DFT results

HSE06 run on FeTa2O6 in C2/m finished: avg. distance from Ta to its 4 NNs = 1.906 Å
MACE-MPA-0 (machine-learned potential) run on Ti2CoIr3 in R-3m finished: modulus of rigidity (Hill average) = 81.66 GPa, E_Hill = 219.1 GPa, highest Γ-point phonon frequency of the simulation cell = 347.6 cm-1, Poisson's ratio νH in the Hill approximation = 0.342, vL (polycrystal) = 5.002 km/s, transverse elastic wave velocity in the polycrystal = 2.454 km/s
N12 run on AgCu5 in P4/mmm, neutral Cu-on-Ag antisite, 54-atom cell finished: density of electronic states g(E) within roughly 0.4 eV on either side of the Fermi level = 0.277 states/eV per atom
r2SCAN run on Y6BS5 in C2/m finished: shortest nearest-neighbor distance = 2.588 Å